Calculated properties

Formula, Space group, Functional, Remark, Highest optical phonon frequency at Γ [cm-1]
Na2AgAs, "Cmcm, #63", r2SCAN, without LO-TO splitting, 242
Co2Ni3Ag, P4/mmm, r2SCAN, without LO-TO splitting, 272